DFT results

the gas-phase ion-pair formation e⁻ + AuMe3(PMe3) → AuMe2(PMe3)⁺ + CH3⁻ + e⁻
functional: PBE0-D3(BJ)//ωB97X-D3(BJ)
remark: not checked against measurements
thermochemical threshold energy at 0 K: 8.25 eV

gas-phase dissociative ionization e⁻ + Ti(allyl)Cl3 → TiCl3⁺ + allyl + 2 e⁻
functional: B2GP-PLYP-D3(BJ)//ωB97X-D3(BJ)
remark: not checked against measurements
thermochemical threshold energy at 0 K: 10.79 eV

a-C:H (36 at.% H, C96H54), one CO2 molecule, static, min.-energy site, 1 cell, d(center–nearest atom) = 2.05 Å in pristine glass, min. contact d(O···H) = 2.27 Å
functional: r²SCAN+rVV10
remark: the glass is a bond-switching model; for the intact gas, which may also react with the glass
Bader charge of the molecule: -0.07 e
longest bond length in the molecule: 1.171 Å
largest displacement of an atom of the glass: 0.24 Å
strain energy of the glass: 0.11 eV

ZrO2:Zn (Pca2₁, 6.25% cation-site substitution, 3.12% of O sites vacant for charge balance), mechanically free, single Zr30Zn2O62 SQS, monodomain, long axis as 1, polarization as 3, sign of P taken from the fluorite reference
functional: r²SCAN+rVV10
remark: not checked against measurements
elastic constant C11: 326 GPa
elastic constant C22: 367 GPa
elastic constant C33: 373 GPa
elastic constant C23: 129 GPa
elastic constant C13: 102 GPa
elastic constant C12: 132 GPa

4H-SiC (space group P63mc), O on C's site next to a vacancy of C, 4H polytype, charge +1, spin 1/2, on the hexagonal site of C and the quasi-cubic site of C, about Cs symmetry, nucleus: Si with 4 C at 1.88 to 1.90 Å, 3.06 Å from the atom with the most spin, mean of 2 alike
functional: PBEsol on HSE06 geometries
net spin on the atom (in its Voronoi cell): 0.016 electrons

Pt in place of one Si atom 0.4 Å below the Si-terminated NbSi2(10-12) surface
functional: r²SCAN+rVV10 on rescaled rev-vdW-DF2 geometries
remark: the same calculation in rev-vdW-DF2 missed its lab check on pure metals
substitution energy (Pt taken from solid Pt, Si returned to solid Si): 0.51 eV
segregation energy (from the like site 4.1 Å deep, negative if this site is favored): -0.69 eV

electron-impact ion-pair formation from gas-phase Ag(PF3) giving Ag⁺ + PF3⁻
functional: CCSD(T)//ωB97X-D3(BJ)
remark: not checked against measurements
thermochemical threshold energy at 0 K: 8.05 eV

0.781 at.% Ge-substituted Si (Fd-3m, impurity density 3.9×10²⁰ cm⁻³), periodic dopants in charge state q = 0, undoped lattice parameters from r2SCAN, w/o SOC
functional: LAK on r²SCAN geometries
remark: the same calculation in HSE06 missed its lab check
calculated change in the band gap on doping (between the host-like band edges): -0.003 eV

silanol-terminated alpha-cristobalite SiO2 (101) surface, 4.9 OH nm⁻², all single silanols, etch step (*CH2)2(*O)SiF + HF(g) → (*CH2)(*O)SiF2 + *CH3 (HF breaking the Si-C back bond; CH2 in place of two of the site's O neighbours), in-plane supercell area: 1.63 nm2
functional: rev-vdW-DF2//r²SCAN+rVV10
remark: r2SCAN+rVV10 missed its lab check on barriers
activation barrier (from the adsorbed state): 2.19 eV
transition-state energy (relative to the separated reactants): 1.56 eV
reverse barrier: 2.38 eV

F(ads) on Ir(111) predosed with F to 7.8 atoms per nm², periodic surface cell of 1.03 square nanometres
functional: rev-vdW-DF2
shortest bond from adsorbate F to surface Ir: 1.93 Å

ZnO (space group P6_3mc), I1-type BSF on (0001), at a hole carrier density n_h of 10×10^20 cm^-3
functional: LDA on r²SCAN geometries
remark: not checked against measurements
fault energy: 25.5 mJ/m²

vacuum-separated HfO2 (001) slab containing 3 cation planes and constructed from the non-centrosymmetric orthorhombic structure (space group Pca2_1), c as the polar axis, unpassivated
functional: r²SCAN+rVV10
remark: not checked against measurements; it may have no barrier to the lower form; only metastable
polar displacement in the film's middle as a share of the bulk's (along the bulk's direction): 41 %
polar displacement of the cations relative to the anions in the film's middle (in-plane magnitude): 0.007 Å
polar displacement of the cations relative to the anions in the film's middle (toward the positive face): 0.117 Å

surface-hydroxylated m-ZrO2(-111) (4.5 OH_br/nm²), surface Zr atom (bonded to 6 O, and to B of the adsorbate; 1.5 Å below the adsorbate-free surface's top heavy atom) beside reacted B2H6 (rearranged), surface coverage 0.75 nm⁻²
functional: HSE06 ΔSCF on r²SCAN+rVV10 geometries
remark: its lab check passed, but had no case like this; its calibration, in a metal, may not carry over; other products may be lower; less sure for a transition metal in a compound
core-level Zr 3d5/2 binding energy (from the vacuum level of the adsorbate-free surface, calibrated to one measured line): 186.43 eV

bare Ru(0001), (cyclopentadienyl)tris(dimethylamido)hafnium adsorbed on a full inhibitor layer of (dimethylamino)trimethylsilane (bound by SiMe3(NMe2) → SiC5H14N* + ½ H2; 1.9 per nm²), less one molecule per cell,, 1.57 nm² cell, gas at 10 Pa
functional: transition-state theory on rev-vdW-DF2//r²SCAN+rVV10
remark: not checked against measurements; with estimated vibrations
log10 of the equilibrium fractional coverage by the intact molecule, ignoring reactions (250 °C): -2.6

bare (110) face of molybdenum, reaction Hhfac → C5HF6O2* + H* (by C-H scission; Hhfac = hexafluoroacetylacetone (enol)), 1.12 nm² periodic slab model
functional: r²SCAN+rVV10
Bader charge of the reacting Mo atom at the transition state: 0.40 e
Bader charge of the reacting C atom at the transition state: -0.45 e
Bader charge of the reacting H atom at the transition state: -0.14 e

N dangling bond bonded to two Al and one Ga, close to the interface of Si3N4 on polar Al0.25Ga0.75N faces, interface 2: N-face Al0.25Ga0.75N(000-1)/Si3N4, depth into Al0.25Ga0.75N: 1.0 Å, Fermi level: Al0.25Ga0.75N VBM, reference: H2 molecule
functional: HSE06 hybrid DFT
remark: one site in one model; not checked against measurements
formation energy from the H-passivated site (charge 0): 2.56 eV
formation energy from the H-passivated site (charge -1): 4.01 eV

decomposition of SiFI* into SiI* and F* over Ni/Si-terminated NiSi(010) (lattice constants ordered b < a < c)
functional: optB88-vdW//rev-vdW-DF2
remark: not checked against measurements
reaction energy (each species adsorbed separately): -0.14 eV

CuAl2 (space group I4/mcm), substitutional Ti impurity at the Al site (Ti_Al)
functional: PBEsol + defect scattering theory
remark: not checked against measurements
residual resistivity in the dilute limit (averaged over directions): 10.7 μΩ cm per at.%

gas-phase dissociative electron attachment e⁻ + Hacac → acac + H⁻, parent molecule: acetylacetone (enol), acac: the neutral radical of the acetylacetonato ligand
functional: B2GP-PLYP-D3(BJ)//ωB97X-D3(BJ)
remark: not checked against measurements
thermochemical threshold energy at 0 K: 3.55 eV

gas-phase reaction W(iPr)Cl5 → WCl5 + iPr
functional: a collision-limit estimate on ωB97M-V//PBE0-D3(BJ)
remark: not checked against measurements; spin-orbit coupling is treated only roughly
log10 of an upper bound on the high-pressure rate constant in s⁻¹ (200 °C): 12.6

gas-phase ion-pair formation e⁻ + EtNH2 → NHEt⁺ (rearranged) + H⁻ + e⁻, parent molecule: ethylamine
functional: ωB97M-V//ωB97X-D3(BJ)
remark: not checked against measurements
thermochemical threshold energy at 0 K: 8.71 eV

amorphous Ta2O5 with 4.7 OH per nm², tetrakis(dimethylamido)hafnium adsorbed on a full inhibitor layer of aniline (bound by aniline + OH* → C6H6N* + H2O; 3.9 per nm²), less one molecule per cell,, 1.27 nm² cell, gas at 10 Pa
functional: transition-state theory on rev-vdW-DF2//r²SCAN+rVV10
remark: not checked against measurements; one patch of a glass that a learned potential made; the slab has a lower form; with estimated vibrations
log10 of the equilibrium fractional coverage by the intact molecule, ignoring reactions (250 °C): -9.7

silicon-rich amorphous SiN:H network in which H makes up 13% of the atoms (Si52N56H16 cell), reaction Si-N + HF → Si-F + H-N of one molecule with one Si-N bond, single site chosen for low TS energy: bond length 1.78 Å, attacked Si bound to 3 N and 1 Si, leaving N bound to 3 Si, Si–N–Si angles of 103° and 113° to the reacting bond
functional: r²SCAN on r²SCAN+rVV10 geometries
remark: the same calculation in r2SCAN+rVV10 missed its lab check on reaction energies; the glass is a bond-switching model; the attacked bond doesn't fully break
reaction energy (from the free gas and the empty glass, negative if favourable): -1.33 eV

gas-phase DI channel e⁻ + NCl3 → 2e⁻ + NCl2⁺ + Cl
functional: PBE0-D3(BJ)//ωB97X-D3(BJ)
remark: not checked against measurements
thermochemical threshold energy at 0 K: 11.46 eV